First-principles data

With r2SCAN meta-GGA, we obtain for Hf5TiC5 in C2/m a stiffness coefficient c44 of 147 GPa, a stiffness coefficient c55 of 158 GPa, a stiffness coefficient c66 of 143 GPa, a stiffness coefficient c15 of 4.8 GPa, a stiffness coefficient c25 of -3.5 GPa and a stiffness coefficient c35 of -1.4 GPa.
Calculations on SrPb2O2Br2 in C2/m with r²SCAN+rVV10 yield a hole effective mass at 13° from the normal to the ab plane of 2.4 m₀, a hole effective mass along the b axis of 5.9 m₀ and a hole effective mass at 13° from the a axis of 25 m₀.
With r²SCAN+U, we obtain for Co₂FeSnO₆ in R3, No. 146 an E_VBM − E_VBM(opposite spin) of 0.10 eV and a fully spin-polarised energy range at the bottom of the conduction band of 0.44 eV.
Calculations on Ti₃Co₂Ga in P4/mmm, No. 123 with r2SCAN meta-GGA yield a partial DOS of Ti 3d states at EF per eV and Ti atom of 0.87, a partial DOS of Co 3d states at EF per eV and Co atom of 0.20, a partial DOS of Ga 4s states at EF per eV and Ga atom of 0.015 and a partial DOS of Ga 4p states at EF per eV and Ga atom of 0.073.
With HSE06 hybrid DFT, we obtain for LaScIrO₆ in P3̄1c, No. 163 a computed smallest direct band-gap energy Eg,dir of 2.03 eV.
With r2SCAN meta-GGA, we obtain for MgScCrS₄ in Imma, No. 74 a hole effective mass along the b axis of 0.59 m₀, a hole effective mass along the a axis of 3.9 m₀ and a m*h,∥c of 4.0 m₀.
With r2SCAN meta-GGA, we obtain for SrPdAgGa₂ in I4̄m2, No. 119 a Ga 4p electron count per atom (filled states) of 2.5 and an occupied Ga 4p band centre relative to EF of -2.52 eV.
With r²SCAN+rVV10, we obtain for NbNi₂S₃ in P2₁/m, No. 11 a stiffness coefficient c46 of 27.9 GPa.